Calculated properties

compound; symmetry; case; theory; remark; result; measured
β-gallium oxide; -; Zn-Zn pair (ZnGa–ZnGa), charge -1, spin 1/2, on the Ga site with 4 O at a mean 1.84 Å and the Ga site with 4 O at a mean 1.84 Å, about Cs symmetry, nucleus: O with 1 Ga at 1.97 Å and 2 Zn at 1.99 Å, with the most spin; HSE06; -; "principal ¹⁷O hyperfine value (smallest in size) 63.5 MHz; principal ¹⁷O hyperfine value (middle in size) 64.8 MHz; principal ¹⁷O hyperfine value (largest in size) -316 MHz; core-polarization part of the isotropic ¹⁷O hyperfine coupling 109 MHz"; -
Rh(CH2CHCH2)(CH2CHCH)(a) → Rh(CH2CHCH2)(a) + CH2CHCH(a) on the rhodium (100) surface; -; -; harmonic transition-state theory on RPBE//rev-vdW-DF2; -; "log10 of the forward rate constant in s⁻¹ (200 °C) 11.6; log10 of the forward rate constant in s⁻¹ (300 °C) 11.8; log10 of the forward rate constant in s⁻¹ (400 °C) 12.0; log10 of the backward rate constant in s⁻¹ (300 °C, per site at unit coverages) 11.7"; -
C14 YOs2; P63/mmc; -; PBEsol; "not checked against measurements; the phonons aren't converged; the lattice has imaginary phonons at 295 K in one or more functionals"; "product ρλ of resistivity and mean free path (constant mean free path, along a) 12.6 ×10⁻¹⁶ Ω m²; product ρλ of resistivity and mean free path (constant mean free path, along c) 6.80 ×10⁻¹⁶ Ω m²; product ρλ of resistivity and mean free path (constant mean free path, averaged over directions) 9.81 ×10⁻¹⁶ Ω m²"; -
silicon carbodiimide nitride (Si2CN4); Aea2; substitutional Nb impurity at the C site (NbC); G₀W₀@r²SCAN + r²SCAN relaxation energies; "less sure for a partly filled d or f shell; the host's gap may be too narrow; not converged with the cell's size; not checked against measurements"; transition level above valence band (+2/+1) 0.74 eV; -
Σ75 (7-51)[11-2] symmetric tilt grain boundary in rock-salt TaC; -; -; r²SCAN + Landauer transport; "this method missed its lab check on pure metals' clean boundaries; a lower structure may exist; may not be converged"; "specific resistance 1.45 fΩ m²; mean electron reflection probability 61.0 %; Landauer conductance per area 0.4215 ×10¹⁵ S/m²"; -
rhodium aluminide (RhAl); Pm-3m; vacancy-mediated In diffusion, substitutional on the Al site, paired with V_Al; PBEsol on r²SCAN geometries; the same calculation in r2SCAN missed its lab check; activation energy of diffusion at a fixed vacancy concentration 2.02 eV; -
zinc-blende cadmium telluride; F-43m; Li at an interstitial site (Li_i); DD-RSH-CAM + a hydrogenic model with r²SCAN's band mass; "a lower state may be missing; spin-orbit coupling matters here, and is left out; this method missed its lab check"; "transition level above valence band (+1/0) 1.95 eV; transition level below conduction band (+1/0) 0.01 eV"; CdTe (F-43m): defect level below the conduction band = 13.9 meV (for Li, donor, interstitial)
amorphous In-Ga-Zn oxide (In:Ga:Zn = 1:1:4); -; "O atom (bonded to 1 In, 1 Ga and 2 Zn; 3.77 Å from the defect) at interstitial H (charge -1; as a hydroxyl; nearest metals Zn at 2.5 Å, In at 2.6 Å, Zn at 2.9 Å, In at 2.9 Å and Zn at 3.4 Å)"; HSE06 on r²SCAN geometries; "such values missed their lab check; a learned potential made the glass; metals trap two of the electrons, and in HSE06 such forms are almost never as stable as charge +1; includes a lasting rearrangement of the glass"; quadrupole coupling C_Q of ¹⁷O -2.17 MHz; -
added fluorine atom in amorphous Ru70Ta30; -; in one cell, at the highest saddle of the easiest endless path, with nearby atoms Ru 2.06, Ta 2.07, Ru 2.17, Ta 2.61 Å away; r2SCAN; a learned potential made the glass; "imaginary vibrational frequency of F in the fixed host (lowest of three modes) 171 cm⁻¹; vibrational frequency of F in the fixed host (middle of three modes) 410 cm⁻¹; vibrational frequency of F in the fixed host (highest of three modes) 449 cm⁻¹"; -
Ru diffusion along the coincidence interface of Cu(111) with two sheets of graphene; -; matched at 12:13 surface cells, rotated by 16.1°, graphene strained by -1.5% and -1.5%; r²SCAN+rVV10; "the same calculation in r2SCAN missed its lab check; an idealized interface"; "energy of the substitutional Ru above the most stable state of Ru there 0.00 eV; energy of the pair of substitutional Ru and a vacancy on Cu sites above the most stable state of Ru there 0.88 eV; energy of the Ru interstitial or interstitialcy above the most stable state of Ru there 0.94 eV"; -
in-plane Ge diffusion at the Cu(111)/TiN(111) coincidence interface (N-terminated TiN); -; periodic interface cell with 4:3 surface cells, 30° between the lattices, TiN strain -2.4% × -2.4%; r2SCAN; "this method missed its lab check; an idealized interface"; segregation energy from its most stable site in bulk Cu (negative if bound) 0.06 eV; -
uncoated rutile-phase TiO2(110); -; ordered monolayer of the phosphonic acid C4H11O3P (R-PO(OH)2 → RPO3H* + H*, R = butyl, H* on a surface anion), surface density 5.23 molecules per nm², 2 in each cell; rev-vdW-DF2; "sensitive to the slab's thickness; not every molecule is bonded to the surface; protons moved, so the layer isn't quite the equation's product"; "number of gauche bonds in the tails 0 per cell; mean number of bonds to the surface 1 per molecule; mean bond length from the molecule's O to the surface's Ti 2.07 Å"; -
monoclinic (P21/c) Hf0.5Zr0.5O2 with Y on 12.5% of the cation sites and Mo on 6.25% of the cation sites; -; stress-free, one quasi-random Hf13Zr13Y4Mo2O64 cell; r2SCAN; not checked against measurements; "shortest edge of the pseudocubic cell 5.162 Å; middle edge of the pseudocubic cell 5.225 Å; longest edge of the pseudocubic cell 5.336 Å"; -
In-Ga-Zn oxide (amorphous, 1:4:1 metal atomic ratio); -; "Ga atom (bonded to 4 O; to 5 O without the defect; 3.75 Å from the defect) at an O vacancy (charge 0; the missing O was bonded to 2 Ga and 1 Zn; nearest metals Ga at 1.5 Å, Ga at 1.6 Å, Zn at 2.7 Å, Ga at 3.0 Å and Ga at 3.5 Å)"; r2SCAN; "such values missed their lab check; a learned potential made the glass"; "quadrupole coupling C_Q of ⁷¹Ga 20.6 MHz; field-gradient asymmetry η 0.89"; -
amorphous SiO2 surface model (OH coverage = 4.1 nm⁻²); -; "band of the Si-O stretch of O bonded to Hf and Si (the higher in wavenumber of 2 such; one mode per cell) at the reacting site before the step O-H* + (O)2Hf(C5H5)(NMe2)* → (O)3Hf(C5H5)* + HNMe2 (earlier: HfCp(NMe2)3 binds at O-H and loses NMe2 as HNMe2, then the grafted group loses NMe2 as HNMe2 to another O-H), simulation cell of 1.5 nm²"; rev-vdW-DF2; "such values missed their lab check in r2SCAN+rVV10; one small patch, and a learned potential made the glass"; harmonic wavenumber 999 cm-1; -
SiH3CH3 adsorbate on Si-terminated Mo3Si(110) bearing 7.4 Br atoms nm⁻²; -; A = 1.35 nm²; rev-vdW-DF2; -; "C-H bond length within the adsorbate 1.10 Å; C-Si bond length within the adsorbate 1.88 Å; longest Si-H bond length within the adsorbate 1.50 Å"; -
the reaction AlCl3* → AlCl2* + Cl* on Al-terminated Al3Ti(110) precovered with 17.1 Al per nm²; -; 1.4 nm² cell; harmonic transition-state theory on r²SCAN+rVV10//rev-vdW-DF2; "the same calculation in rev-vdW-DF2 missed its lab check on clean surfaces' barriers; may be too fast, as any rise to the separated fragments isn't counted"; log10 of the reaction probability per collision from the gas (300 °C) 0.0; -
(001) face of bare monoclinic HfO2; -; ordered monolayer of the thiol C11H22S (R-SH → RS* + H*, R = undec-10-enyl, H* on a surface anion), surface density 2.53 molecules per nm², 2 in each cell; rev-vdW-DF2; "this kind of calculation missed its lab check; includes a rearrangement of the surface"; monolayer thickness (from the uncoated surface's top atom to the molecules', not counting H) 7.5 Å; -
MeOH adsorbed on bare amorphous Al2O3; -; associative (non-dissociative) adsorption at 0.90 nm⁻²; HSE06-D3//r²SCAN+rVV10; "not checked against measurements; one small patch, and a learned potential made the glass; at best metastable, as a reacted form is lower in r2SCAN+rVV10"; adsorption energy (negative if bound) -1.42 eV; -
2×1-reconstructed (100) face of silicon with one hydrogen atom chemisorbed on every dimer atom; -; "band of the skeletal bend at Mo bonded to three N and Si (mixed with the skeletal bend at C bonded to three C and N; the higher in wavenumber of 2 such; 2 modes per cell) at the reacting site after the step Si-H* + Mo(NtBu)2(NMe2)2 → Si-Mo(NtBu)2(NMe2)* + HNMe2, simulation cell of 1.2 nm²"; PBEsol; "not checked against measurements; the product may have lower forms"; infrared intensity (per cell, field normal to the surface) 0.2 km/mol; -
inward transport of sulfur atoms at the (111)-oriented palladium surface; -; 1.7 S atoms/nm², from the lowest-energy site within 2.15 Å below the surface to the lowest-energy site at a depth of 2.15–4.3 Å; BEEF-vdW + harmonic transition-state theory on rescaled rev-vdW-DF2 geometries and vibrations; "not checked against measurements; a host atom moved far off its site; the saddle leads to a state with a displaced host atom"; "log10 of the rate constant in s⁻¹ (200 °C) -1.8; log10 of the rate constant in s⁻¹ (300 °C) 0.7; log10 of the rate constant in s⁻¹ (400 °C) 2.5"; -
a-Al2O3 on a-InGaZnO4; -; "N on O's site with added H (charge +6; 3.7 Å into the amorphous InGaZnO4 from the interface; nearest its centre are O at 0.8 Å, H at 1.1 Å and N at 1.1 Å) in a stack"; PBEsol on HSE06 geometries; "atoms' shifts narrowly missed their lab check; one small model of the interface; includes a wider rearrangement of the stack; an unsure alignment; atoms move off their sites"; "initial-state Ga 2p binding-energy shift caused by the defect (one atom 3.3 Å from the defect's centre) 1.71 eV; initial-state O 1s binding-energy shift caused by the defect (one atom 3.3 Å from the defect's centre) 0.67 eV; initial-state Zn 2p binding-energy shift caused by the defect (one atom 3.3 Å from the defect's centre) 0.98 eV; initial-state Zn 2p binding-energy shift caused by the defect (one atom 3.6 Å from the defect's centre, the lower in value of 2 sorts there) 0.80 eV; initial-state Zn 2p binding-energy shift caused by the defect (one atom 3.6 Å from the defect's centre, the higher in value of 2 sorts there) 0.93 eV; initial-state Ga 2p binding-energy shift caused by the defect (one atom 3.6 Å from the defect's centre) 1.06 eV"; -
TaSi2; P6222; Ca on Si's site, rich limits set by the pure elements or spontaneous vacancies, ignoring other compounds; RPBE on r²SCAN geometries; not checked against measurements; "solution energy (Ta-rich, Ca from bulk Ca) 2.83 eV; solution energy (Si-rich, Ca from bulk Ca) 3.50 eV"; -
MoO2I2* + Zn* → MoO2I* + ZnI* on Mo(110) (14.3 Zn/nm² precoverage); -; A = 1.12 nm²; optB88-vdW//rev-vdW-DF2; "the same calculation in rev-vdW-DF2 missed its lab check on clean surfaces' barriers; an adsorbed state may be short-lived; it may split as it lands; no saddle, as the path falls straight to the products"; energy of the proposed path's top above the separately adsorbed reactants 0.01 eV; -